Calculated properties

Formula; Case; Theory; Remark; ¹⁴N isotropic hyperfine coupling constant [MHz]; ¹⁴N anisotropic hyperfine constant b (A∥ = a + 2b) [MHz]
AlN; complex of beryllium at the aluminum position and magnesium at the aluminum position, charge -1, spin 1/2, about Cs symmetry, nucleus: N with 1 Be at 1.85 Å and 3 Al at 1.87 to 1.88 Å, 2.77 Å from the atom with the most spin; r2SCAN on HSE06 geometries; in a test radical the isotropic part was over 25% off the all-electron value; 15.9; 7.20